HISS predicts that CaPtH4(001) in #71 (10.2 Å thick layer) has an ionization energy of 7.2 eV. DFT (LDA) predicts that an atomically thin sheet of HgPtCl6 in #12 (1L nanosheet) has an ionization energy of 6.7 eV. DFT-r2SCAN predicts that the (110) surface of Ag2TeS in Cmc21 (12.2 Å film) has an ionization energy of 4.3 eV. DFT-PBEsol gives MgHgBeS3(11-20) in #156 (7.7 Å thick layer) an ionization energy of 5.8 eV. DFT-PBEsol gives ordered Hf0.5Zr0.5O2(010) in #7 (15.1 Å thick layer) an ionization energy of 7.1 eV. DFT-PBEsol gives Sc2Ga3AlN6(100) in #12 (9.1 Å thick layer) an ionization energy of 4.3 eV. DFT-r2SCAN gives KLiCu2Br4(001) in #23 (8.3 Å thick layer) an ionization energy of 5.5 eV. DFT-r2SCAN predicts that the (100) surface of Mg2Cd3S5 in I-4m2 (4.1 Å film) has an ionization energy of 6.4 eV. DFT-HSE06 gives 4H-silicon carbide(10-10) (H-capped slab of thickness 5.3 Å) an ionization energy of 5.7 eV. DFT-r2SCAN gives Al2SiSe(110) in #122 (8.0 Å thick layer) an ionization energy of 5.3 eV. optB88-vdW gives an atomically thin sheet of Zr2TiS4Se2 in #8 (1L nanosheet) an ionization energy of 6.1 eV. r2SCAN+rVV10 gives Sc2CrF8(110) in #12 (5.1 Å thick layer) an ionization energy of 5.9 eV. DFT-r2SCAN gives ordered Ga0.5Al0.5Bi(110) in #122 (6.7 Å thick layer) an ionization energy of 4.4 eV. DFT-HSE06 gives Ba2Zr3O8(110) in #12 (17.2 Å thick layer) an ionization energy of 6.0 eV. DFT-HSE06 predicts that an atomically thin sheet of In7GaSe5S3 (remark: doubtful) has an ionization energy of 6.5 eV. r2SCAN+D3(BJ) predicts that the (001) surface of LiTiSi2O6 in C2/c (5.0 Å film) has an ionization energy of 5.9 eV. DFT-PBEsol gives Ca3InN3(001) in #63 (5.0 Å thick layer) an ionization energy of 3.6 eV. rev-vdW-DF2 gives BaSiSe3(001) in #12 (5.3 Å thick layer) an ionization energy of 5.4 eV. DFT-HSE06 predicts that CdZn4Se4Te(11-20) in #160 (8.2 Å thick layer) has an ionization energy of 6.0 eV. optB88-vdW predicts that SrPdTe(110) in #109 (9.4 Å thick layer) has an ionization energy of 3.9 eV. DFT-PBEsol gives the (010) surface of PbSnSSe in Cm (10.6 Å film) an ionization energy of 4.8 eV. HISS+SOC gives a slab cut parallel to the (100) plane of TlHBr2 (thickness ≈ 7 Å, indices referred to the ordered cell, Cl substituted for the outermost Br) an ionization energy of 6.9 eV. HSE06+D3(BJ) predicts that an atomically thin sheet of In2Ga4Te3S3 in #8 (1L nanosheet) (remark: doubtful) has an ionization energy of 6.0 eV. DFT-r2SCAN gives ScBN2(11-20) in #156 (9.1 Å thick layer) an ionization energy of 2.6 eV. MS0 predicts that RaCa2As2(11-20) in #164 (4.9 Å thick layer) has an ionization energy of 3.5 eV. DFT (LDA) predicts that a (10-10) slab of magnesium cyanamide (MgCN2) in #166 (7.5 Å thick layer) has an ionization energy of 4.1 eV. vdW-DF3-opt2 gives a slab cut parallel to the (100) plane of palladium tetrafluoride (PdF4) (ca. 12 Å thick, outermost fluorine exchanged for chlorine) an ionization energy of 8.1 eV. HSEsol predicts that a slab cut parallel to the (001) plane of Ca2CdO3 (approx. thickness: 10 Å, orientation: {110} (parent cubic basis)) has an ionization energy of 4.2 eV. HISS+SOC gives Rb2CdSbH(010) in #11 (9.4 Å thick layer) an ionization energy of 3.2 eV. r2SCAN+D3(BJ)-ATM gives an atomically thin sheet of SnTeS4 in #10 (4-layer) an ionization energy of 6.1 eV. HSEsol gives the (11-20) surface of Cd4HgSe5 in R3m (8.6 Å film) an ionization energy of 6.2 eV. HSE03 predicts that Rb5H3Cl2(100) in #12 (6.2 Å thick layer) has an ionization energy of 4.0 eV.